With HSE06, we obtain for SrGa2O4 in Pnma a calculated band gap of 4.68 eV. Experimentally, SrGa2O4 (phase not stated) has an optical gap of 4.7 eV (optical absorption).

Calculations on CaTl2 in P63/mmc with r2SCAN+rVV10 yield a B_0 of 40 GPa.

Calculations on the (310) surface of SrCu4In2 in I4/mcm with r²SCAN (remark: on (310), C next to Sr, H to Cu and Sr) yield a r2SCAN E_act for surface dissociation of CH4 (gas-phase initial state) of 0.963 eV, an energy barrier for CH4 dissociation from the molecularly adsorbed state (r²SCAN) of 1.15 eV and an E_TS for CH4 dissociation in r2SCAN of 0.96 eV.

With r²SCAN, we obtain for Nb3TaSe2 in P4mm, no. 99 a net spin moment of 0.00 μ_B/atom.

With the study of doping limits (r2SCAN, against HSE06's band edges), we obtain for TiZrCa2Ge2O10 in P-1, no. 2 an n-type doping limit (E_CBM − E_F) of 0.68 eV and a lowest Fermi level attainable by p-type doping, referenced to the VBM of 1.67 eV.

Calculations on TiRh15Co8S32 in R3m, no. 160 with r²SCAN yield a mass density of 5.42 g/cm³, an energy above the convex hull of competing phases of 0 meV/atom, an atomization energy per atom of 4.56 eV/atom and a total DOS at the Fermi energy of 0.21 per eV per atom.

With r²SCAN, we obtain for InAg5Na in I-4m2, no. 119 a cell volume per atom of 19.8 Å³/atom.

With r²SCAN, we obtain for Al9Cu2Sr(101) in I41/amd, no. 141 a work function Φ of 3.74 eV.

Calculations on TiHf2O6 in P21/c, no. 14 with r2SCAN+rVV10 yield a mass density of 8.48 g/cm³, an energy above the convex hull of competing phases of 27 meV/atom and an atomization energy per atom of 7.61 eV/atom.

With r²SCAN, we obtain for MgB2O4 (magnesium metaborate) in C2/c, no. 15 a mass density of 3.34 g/cm³, an energy above the convex hull of competing phases of 41 meV/atom and an atomization energy per atom of 6.33 eV/atom.

Calculations on TaLi7O6 in P1, no. 1 with r²SCAN yield a cell volume per atom of 8.9 Å³/atom.

With r²SCAN, we obtain for Gd3Ga2 in P4/mbm an elongation of the equilibrium crystal shape of 1, a flatness of the Wulff polyhedron of 1.01, a fractional area of the dominant set of symmetry-equivalent faces on the Wulff polyhedron of 36 %, a mean specific surface energy of the Wulff polyhedron of 1.116 J/m^2, a formation energy of a 5 nm nanoparticle of -0.335 eV/atom and a Wulff shape sphericity Ψ of 0.96.

With r²SCAN, we obtain for Pd3Ni8As4(311) in Fm-3m, no. 225 (spin-unpolarized) an E_surf of 1.59 J/m^2.

Calculations on SrGd2BeO5 in Pnma with r²SCAN (remark: the magnetic order is undecided) yield a net spin moment of 0.00 μ_B/atom.

With HSE06, we obtain for Zn27O26S in F-43m, no. 216 an enthalpy of formation of -1.49 eV/atom.

Calculations on perovskite lanthanum tungsten nitride(11-20) with r²SCAN yield an E_surf of 1.43 J/m^2.

With RPBE, we obtain for AuPt2(01-11) in P-3m1, no. 164 an E_surf of 0.97 J/m^2.

With r²SCAN, we obtain for SnK2Se3(110) in P21/c, no. 14 an E_surf of 0.20 J/m^2.

Calculations on ZnCd2Se2S in Cmc21, no. 36 with HSE06 yield a calculated band gap of 1.98 eV.

Calculations on Zn in an interstitial position in Hg4MgTe5 in I-4m2, no. 119 with r2SCAN+rVV10 yield a net cell magnetic moment change ΔM for one added Zn atom of 0.00 μB.

Calculations on Tl3Er5(112) in I4/mcm, no. 140 with r2SCAN+rVV10 yield a work function Φ of 3.10 eV.

Calculations on SnCd23Mg8Se32 in P-42m, no. 111 with HSEsol yield a net spin moment of 0.00 μ_B/atom.

With HSE06 with spin-orbit coupling where it matters, averaged at 300 K, over all directions, we obtain for Zr2HfN4 in Pnma, no. 62 (carriers: holes) an average effective mass of holes with the HSE06 hybrid functional of 1.03 mₑ.

With r²SCAN, we obtain for InGaAsP in R3m an enthalpy of formation of -0.41 eV/atom.